Simulation summary

At the Stillinger-Weber (force field) level, ordered Cd0.2Hg0.8Te (I-4m2, tetragonal) shows an elastic modulus C44 of 18.58 GPa, a Poisson's ratio νH in the Hill approximation of 0.338, an isotropic aggregate VP of 2.871 km s⁻¹, a polycrystalline shear wave velocity of 1.422 km s⁻¹ and a Debye characteristic temperature from elastic data of 147.0 K.
According to SevenNet-l3i5 (machine-learned potential), PtCoNi6 (P4/mmm, tetragonal) has an elastic modulus C44 of 110.6 GPa, a Poisson's ratio νH in the Hill approximation of 0.343, an isotropic aggregate VP of 5.588 km s⁻¹, a polycrystalline shear wave velocity of 2.732 km s⁻¹ and a Debye characteristic temperature from elastic data of 404.8 K.
At the PET-OMat-S (machine-learned potential) level, Ta3CP2 (R32, rhombohedral) shows an elastic modulus C44 of 127.2 GPa.
At the PET-OMat-S (machine-learned potential) level, Ni3CoAl6 (P3m1, trigonal) shows an elastic modulus C44 of 82.92 GPa.
According to PET-OMat-S (machine-learned potential), ordered Ge0.125Si0.875 (P-4m2, tetragonal) has an elastic modulus C44 of 70.23 GPa, a Poisson's ratio νH in the Hill approximation of 0.215, an empirically predicted hardness HV of 8.873 GPa, an isotropic aggregate VP of 7.760 km s⁻¹, a polycrystalline shear wave velocity of 4.673 km s⁻¹ and a Debye characteristic temperature from elastic data of 559.7 K.
At the PET-OMat-S (machine-learned potential) level, Pb2ScVO6 (P4/mmm) shows an elastic modulus C44 of 25.58 GPa.
According to PET-MAD-S 1.6 (machine-learned potential), ordered In0.4Al0.6P0.8As0.2 (R3m, rhombohedral) has an elastic modulus C44 of 32.85 GPa, a Poisson's ratio νH in the Hill approximation of 0.275, an empirically predicted hardness HV of 5.643 GPa, an isotropic aggregate VP of 5.723 km s⁻¹, a polycrystalline shear wave velocity of 3.189 km s⁻¹ and a Debye characteristic temperature from elastic data of 371.6 K.
According to PET-OMat-S (machine-learned potential), wurtzite InAs has an elastic modulus C44 of 21.41 GPa, a Poisson's ratio νH in the Hill approximation of 0.277, an empirically predicted hardness HV of 3.762 GPa, an isotropic aggregate VP of 3.899 km s⁻¹, a polycrystalline shear wave velocity of 2.167 km s⁻¹ and a Debye characteristic temperature from elastic data of 232.0 K. When InAs (F-43m) is measured, the Poisson's ratio is 0.28 (polycrystal), the Knoop hardness is 3.8 GPa, the longitudinal speed of sound is 4.2 km/s and the transverse speed of sound is 2.35 km/s. When InAs (zinc blende, F-43m) is measured, the Debye temperature is 247 K.